First-principles data

[rev-vdW-DF2] sublimation Al2(C7H17N2O)2(Me)4(s) → Al2(C7H17N2O)2(Me)4(g) (C7H17N2O has SMILES CN(C)CC([O-])CN(C)C), molecular crystal, space group P-1, 1 formula unit per primitive cell, hypothetical structure derived from the In analogue, idealized ordered version of a disordered crystal (remark: this method missed its lab check on differences between like compounds; this functional's sublimation energies depend on the pseudopotentials): sublimation enthalpy at 298 K = 130.3 kJ/mol
[HSE06] rhombohedral BaTiO3, molybdenum on the titanium site (Mo_Ti): distance from the Mo atom to its nearest neighbour, O (charge -1) = 2.10 Å, displacement of the Mo atom from the lattice site (charge -1) = 0.16 Å, distance from the Mo atom to its nearest neighbour, O (charge -2) = 2.09 Å, displacement of the Mo atom from the lattice site (charge -2) = 0.15 Å
[PBEsol on r2SCAN+rVV10 geometries] shorted thin-film capacitor of wurtzite-structured Al0.67Sc0.33N(0001) with Ti-terminated TiN(111) as top and bottom electrodes, 8 cation planes thick, ordered alloy with zigzag chains of the rarer cation, rock-salt TiN strained to fit the film, abrupt single-domain model, polarized from bottom to top, with one N vacancy in the layer of cation plane 4 from the bottom, one per 55 Å², neutral cell (remark: not checked against measurements; the electrode is strained by up to 5.6%): vacancy formation energy (relative to N2 at 0 K, uncorrected) = 4.41 eV
[r2SCAN ΔSCF on r2SCAN+rVV10 geometries] bare w-ZnO(10-10), O atom (bonded to Mo) of intact adsorbed MoO2Cl2, surface coverage 0.75 nm⁻² (remark: not checked against measurements; partly dissociated, with a bond stretched by over 18%; at best metastable, as a reacted form is lower): initial-state part of the O 1s shift (relative to O bonded to Mo in gaseous MoO2Cl2) = -0.34 eV